First-principles data

At the r2SCAN level, O₄ScY (Cm, monoclinic) shows a density of 4.67 g/cm³, an energy above competing phases of 76 meV/atom and a cohesive energy of 6.40 eV/atom.
According to r2SCAN, Be₂Pd (Fddd, orthorhombic) has a density of 6.69 g/cm³, an energy above competing phases of 33 meV/atom, a cohesive energy of 4.31 eV/atom and a states at Fermi level of 0.21 per eV per atom.
At the r²SCAN+rVV10 level, Ir₂Mn (Cm, monoclinic) shows a density of 17.51 g/cm³, an energy above competing phases of 50 meV/atom, a cohesive energy of 6.44 eV/atom and a states at Fermi level of 0.61 per eV per atom.
At the r2SCAN level, Pd₄Sr₂Tl₃ (Cmce, orthorhombic) shows a density of 9.84 g/cm³, an energy above competing phases of 26 meV/atom, a cohesive energy of 3.40 eV/atom and a states at Fermi level of 0.50 per eV per atom.
According to r2SCAN, Zr3FeCo8 (R3m) has a density of 8.29 g/cm³, an energy above competing phases of 53 meV/atom, a cohesive energy of 5.14 eV/atom and a states at Fermi level of 0.67 per eV per atom.
At the r2SCAN level, CuSn₂Zr (P4/nmm, tetragonal) shows a density of 8.11 g/cm³, an energy above competing phases of -4 meV/atom, a cohesive energy of 4.36 eV/atom and a states at Fermi level of 0.48 per eV per atom.
According to r2SCAN, C₃Hf₂Ti₂ (C2/m, monoclinic) has a density of 8.91 g/cm³, an energy above competing phases of 13 meV/atom, a cohesive energy of 7.40 eV/atom and a states at Fermi level of 0.34 per eV per atom.
According to r²SCAN+rVV10, Ba₂GeSe₂Te₂ (P2₁/m, monoclinic) has a density of 5.30 g/cm³, an energy above competing phases of 76 meV/atom and a cohesive energy of 4.08 eV/atom.
At the r2SCAN level, triclinic NiO₆V₂ shows a density of 4.42 g/cm³, an energy above competing phases of -4 meV/atom and a cohesive energy of 5.69 eV/atom.
According to r²SCAN+U, tetragonal CrF₃K has a density of 3.35 g/cm³ and an energy above competing phases of 46 meV/atom.
According to r2SCAN, Nb₅Te₄ (I4/m, tetragonal) has a density of 8.11 g/cm³, an energy above competing phases of 17 meV/atom, a cohesive energy of 5.03 eV/atom and a states at Fermi level of 0.57 per eV per atom.
According to r2SCAN, AgAuO₂ (P2₁/c, monoclinic) has a density of 9.68 g/cm³, an energy above competing phases of -44 meV/atom and a cohesive energy of 3.18 eV/atom.